DFT results

(0001) 1T-Li2NiO2 surface, 4.9 Å film
functional: PBEsol+U
ionization energy: 3.06 eV

(010) Ag2 Hg1 S3 Si1 Te1 surface (Cm), 7.9 Å film
functional: vdW-DF3-opt1
ionization energy: 6.00 eV

Se4 Te1 V1 (C2/m), nanosheet, 1 layer
functional: HSE06+D3(BJ)
ionization energy: 5.81 eV

Li2H6PtO6 (P-3), sheet, 1 layer
functional: rev-vdW-DF2
ionization energy: 4.96 eV

(100) Ag3 As1 Se4 surface (Pmn2_1), 11.9 Å film
functional: r²SCAN
ionization energy: 5.09 eV

(100) scandium(III) telluride surface (Fddd), 6.1 Å film
functional: HSE06
ionization energy: 5.11 eV

(11-20) Cs1 Sb1 Sn1 surface (P6_3mc), 9.0 Å film
functional: WC
ionization energy: 3.00 eV

(110) Al1 Rb1 S2 surface (Ama2), 10.5 Å film
functional: HSE06
ionization energy: 6.09 eV

Ge2 S3 Se5 Sn2 (Pm), nanosheet, 2 layers
functional: PBEsol+D3
remark: doubtful
ionization energy: 6.11 eV

HgZnS2, (11-20) film, about 8 Å thick (on the ordered crystal's own axes)
functional: HSEsol
ionization energy: 6.50 eV

Sc4O5 (I4/m), (001) surface, 4.3 Å film
functional: r²SCAN
ionization energy: 2.70 eV

(100) Hg2 O3 Zn1 surface (Cmc2_1), 5.3 Å film
functional: HISS
ionization energy: 6.55 eV

(010) Ga1 In4 P4 Sb1 surface (Imm2), 6.3 Å film
functional: r²SCAN
ionization energy: 4.70 eV

(010) Ag4 Se4 Si1 surface (Cm), 17.6 Å film
functional: r2SCAN+D3(BJ)
ionization energy: 5.61 eV

InSbSe3, Pb substituting for In in a sheet, 14.3% Pb
functional: GGA-PBEsol
remark: doubtful
ionization energy: 5.24 eV

(001) O3 V1 Zn1 surface (P-1), 19.9 Å film
functional: r²SCAN
ionization energy: 5.29 eV

(100) Ba1 Bi1 F1 S2 surface (P4/nmm), 10.3 Å film
functional: r²SCAN
ionization energy: 4.50 eV

(001) As1 Pt1 Sb1 surface (P2_13), 12.4 Å film
functional: HSE06
ionization energy: 5.10 eV

plattnerite (lead dioxide), (110)-oriented surface, 7.1 Å film
functional: HSE06
ionization energy: 8.74 eV

(010) Cd1 Sb1 Tl1 surface (Pnma), 7.4 Å film
functional: rMS-RPBEl
ionization energy: 4.00 eV

(100) ordered Ga0.8Al0.2Sb surface (I-4), 4.8 Å film
functional: r²SCAN
ionization energy: 4.60 eV

(001) Ag1 Se2 Y1 surface (P2_12_12_1), 20.4 Å film
functional: EV93
ionization energy: 5.48 eV

(11-20) Cd1 Pb2 Se4 Sn1 surface (R3m), 6.3 Å film
functional: SG4
ionization energy: 4.49 eV

(10-10) Ca2 Sr1 Te3 surface (P-3m1), 11.8 Å film
functional: GGA-PBEsol
ionization energy: 3.67 eV

(11-20) Ag1 La1 Se1 Te1 surface (R-3m), 11.8 Å film
functional: LDA
ionization energy: 4.75 eV

(001) Ag1 Rb1 S3 surface (C2/c), 7.0 Å film
functional: LDA
ionization energy: 4.35 eV

(010) Al2 Ga3 P4 Sb1 surface (Imm2), 4.0 Å film
functional: HSE06
ionization energy: 5.11 eV

(001) Ag2 Ba1 Ge1 S4 surface (I222), 11.9 Å film
functional: HSE06
ionization energy: 5.68 eV

CdZn2O3 (I4/mmm), (110) surface, 4.5 Å film
functional: r²SCAN
ionization energy: 5.12 eV

Cu1 F12 V2, nanosheet
functional: HSE06
ionization energy: 10.60 eV

(11-20) ordered In0.5Ga0.5O surface (R-3m), 9.0 Å film
functional: HSE06
ionization energy: 4.35 eV

(010) Cl1 H1 O1 Rb2 surface (P2_1/m), 8.8 Å film
functional: HSE12s
ionization energy: 6.13 eV